## Ta(NtBu)(NEt2)3 adsorbed on Si(100)-(2×1), with one OH and one H on each dimer, and every OH on the same side of the row, adsorbed as the whole molecule, 0.42 per square nanometre
rev-vdW-DF2//r2SCAN+rVV10 results
remark: not checked against measurements; at best metastable, as a reacted form is lower in r2SCAN+rVV10
adsorption energy (negative if bound): -0.99 eV

## adsorbed HF on W(110)
r2SCAN+rVV10//rev-vdW-DF2 results
remark: the same calculation in rev-vdW-DF2 missed its lab check
adsorption energy E_ads (negative = bound): -0.41 eV

## SiH2Cl2 adsorbed on Si0.5Ge0.5(100)-(2×1), with one H on each dimer atom, coverage 0.82 per nm², intact
rev-vdW-DF2//r2SCAN+rVV10 results
remark: not checked against measurements; one random arrangement of the alloy
adsorption energy (negative if bound): -0.30 eV

## CF2 on hydroxylated wz-ZnO(10-10) (3.0 terminal OH, 3.0 bridging OH, 3.0 H2O per nm²), adsorbed as the whole molecule, 0.75 per square nanometre
HSE06-D3//r2SCAN+rVV10 results
remark: not checked against measurements; at best metastable, as a reacted form is lower in r2SCAN+rVV10; a bond of the surface opens
adsorption energy (negative if bound): -1.81 eV

## C6H6/Mo5Si3(110) (Si-terminated)
r2SCAN+rVV10//rev-vdW-DF2 results
remark: the same calculation in rev-vdW-DF2 missed its lab check
adsorption energy E_ads (negative = bound): -0.62 eV
E_f (vs. CH4(g), H2(g)): 6.65 eV

## MoF6 on Mo(110) precovered with 0.5 ML O in threefold hollow sites, (2×1) cell, adsorbed as the whole molecule, 0.89 per square nanometre
r2SCAN+rVV10 results
remark: not checked against measurements; partly dissociated, with a bond stretched by over 18%; at best metastable, as a reacted form is lower in r2SCAN+rVV10; a bond of the surface opens
adsorption energy (negative if bound): -2.15 eV

## H2S on CH3-passivated amorphous SiO2 with 4.1 Si-bound CH3 groups per square nanometre, adsorbed as the whole molecule, 0.69 per square nanometre
RPA@PBEsol//r2SCAN+rVV10 results
remark: not checked against measurements; one small patch, and a learned potential made the glass
adsorption energy (negative if bound): -0.28 eV

## trifluoroacetylacetone (enol) adsorbed on fluorinated monoclinic HfO2(-111), with 18.3 F per nm², coverage 0.76 per nm², intact
r2SCAN+rVV10 results
remark: not checked against measurements; the surface is metastable, as it has a lower form; a bond of the surface opens
adsorption energy (negative if bound): -1.31 eV

## AlCl3 adsorbed on hydroxylated monoclinic ZrO2(-111) with 4.5 × 10¹⁴ bridging OH per cm², adsorbed as the whole molecule, 0.75 per square nanometre
rev-vdW-DF2//r2SCAN+rVV10 results
remark: not checked against measurements; counts from the monomer, though the vapour can be largely dimers; a bond of the surface opens
adsorption energy (negative if bound): -3.27 eV

## CO adsorbed on I-precovered Ru(0001) with 4.9 I atoms per nm², supercell area of 1.02 nm²
RPBE//rev-vdW-DF2 results
remark: the same calculation in rev-vdW-DF2 missed its lab check on clean surfaces
adsorption energy E_ads (negative = bound): -1.43 eV
adsorption energy difference from the bare surface (positive if weaker): 0.22 eV

## NH adsorbed on the hydroxylated anatase TiO2 (001) surface (4.7 terminal OH nm⁻²), adsorbed as the whole molecule, 0.78 per square nanometre
r2SCAN+rVV10 results
remark: not checked against measurements; the real surface's reconstruction is left out; at best metastable, as a reacted form is lower in r2SCAN+rVV10
adsorption energy (negative if bound): -1.62 eV

## HCOOH adsorbed on Ir(211)
optB88-vdW//rev-vdW-DF2 results
remark: the same calculation in rev-vdW-DF2 missed its lab check
adsorption energy E_ads (negative = bound): -1.12 eV
E_form (ref. H2O(g), CH4(g), H2(g)): 0.78 eV

## atomic O adsorbed on bare CoSi2(111), ending in a Si-Co-Si trilayer, coverage 0.91 per nm²
rev-vdW-DF2 results
remark: not checked against measurements; a bond of the surface opens
adsorption energy (negative if bound): -5.92 eV
E_ads (vs. ½ O2): -2.84 eV

## CO/β-Si3N4(0001) with 6.0 OH and 6.0 NH per nm², adsorbed as the whole molecule, 0.67 per square nanometre
HSE06-D3//r2SCAN+rVV10 results
remark: not checked against measurements; the surface is metastable, as it has a lower form
adsorption energy (negative if bound): -0.20 eV

## clean NiSi(010) with adsorbed Cr(CO)6, face indexed in Pnma with b the shortest axis, adsorbed as the whole molecule, 0.89 per square nanometre
r2SCAN+rVV10 results
remark: not checked against measurements; the thin slab distorts; the surface is metastable, as it has a lower form; at best metastable, as a reacted form is lower in r2SCAN+rVV10
adsorption energy (negative if bound): -1.05 eV

## HCHO adsorbed on Al-terminated Al3Ta(110)
RPBE//rev-vdW-DF2 results
remark: the same calculation in rev-vdW-DF2 missed its lab check
adsorption energy E_ads (negative = bound): -0.87 eV
E_form (ref. CH4(g), H2O(g), H2(g)): 1.50 eV